Formula  Functional  Remark  Height of hydrogen above the surface atomic plane of the 2D layer (charge state -2) [Å]  net atomic charge of H from Bader analysis, charge state -2 [e]
Mn on Mo's site beside an adatom of H in free-standing monolayer 2H-MoTe2  HSE  the same atoms are lower as another defect; such sites, shapes and spins missed their lab check  1.33  -0.26